We ran transition-state theory on HSE06-D3(BJ)//r2SCAN+rVV10 on bis(ethylcyclopentadienyl)ruthenium adsorbed on a full inhibitor layer of butylphosphonic acid (bound by BuPO3H2 + OH* → PC4H10O3* + H2O; 0.7 per nm²) on methylated amorphous SiO<sub>2</sub> with 2.8 Si-CH<sub>3</sub>/nm² and 1.4 OH/nm² (model of SiOCH) (1.45 nm² cell, gas at 10 Pa) (remark: not checked against measurements; one patch of a glass that a learned potential made; the slab may have a lower form; with estimated vibrations) and found that its lg θ<sub>eq</sub> for molecular adsorption at 250 °C, with no reactions considered is -5.5.